Simulation summary

dried amorphous SiO2 surface with strained, exposed Si and a free OH density of 1.4 nm⁻², surface O atom (bonded to Si, and to Zr of the adsorbate; 0.6 Å below the adsorbate-free surface's top heavy atom) beside reacted Zr(NEtMe)4 (split into C9H24N3Zr (on O and Si) and C3H8N (on Si)), 0.69 nm⁻² coverage; HSE06 ΔSCF on r2SCAN+rVV10 geometries (remark: its lab check passed, but had no case like this; one small patch, and a learned potential made the glass; the surface is metastable, as it has a lower form; other products may be lower); oxygen 1s ionisation energy referred to the adsorbate-free surface's vacuum level after calibration against a single measured line: 535.90 eV; ΔEB(O 1s) relative to the substrate line: -2.26 eV